DFT results

| formula | theory | remark | log10 of the high-pressure-limit unimolecular rate constant k∞ in s⁻¹ at 200 °C | log10 of the high-pressure-limit unimolecular rate constant k∞ in s⁻¹ at 300 °C | log10 of the high-pressure-limit unimolecular rate constant k∞ in s⁻¹ at 400 °C |
|---|---|---|---|---|---|
| gas-phase reaction InH2Ph → InH + C6H6 | transition-state theory on ωB97M-V//PBE0-D3(BJ) | not checked against measurements | -13.2 | -8.6 | -5.3 |
| gas-phase reaction AsH2(OH) → AsH + H2O | transition-state theory on PBE0-D3(BJ) | not checked against measurements; the products need a change of spin | -10.1 | -5.9 | -3.0 |
| gas-phase reaction AlH2(vinyl) → AlH3 + C2H2 | transition-state theory on ωB97M(2)//PBE0-D3(BJ) | not checked against measurements | -8.0 | -4.3 | -1.7 |
| gas-phase reaction AlCl2(OiPr) → AlCl2(OH) + propene | transition-state theory on PBE0-D3(BJ) | not checked against measurements | -13.0 | -8.3 | -4.9 |
| gas-phase reaction Nb(OtBu)5 → Nb(OH)(OtBu)4 + Me2C=CH2 | transition-state theory on ωB97M-V | not checked against measurements | -8.2 | -4.3 | -1.5 |
| gas-phase reaction Mo(OEt)6 → Mo(OH)(OEt)5 + C2H4 | transition-state theory on r²SCAN-D4//PBE0-D3(BJ) | not checked against measurements | -13.0 | -8.3 | -5.0 |
| gas-phase reaction WO2(OtBu)2 → WO2(OH)(OtBu) + Me2C=CH2 | transition-state theory on r²SCAN-D4//ωB97M-V | not checked against measurements | -3.8 | -0.7 | 1.5 |
| gas-phase reaction Bi(OiPr)3 → BiH(OiPr)2 + Me2CO | transition-state theory on ωB97M-V//PBE0-D3(BJ) | not checked against measurements | -3.5 | -0.4 | 1.8 |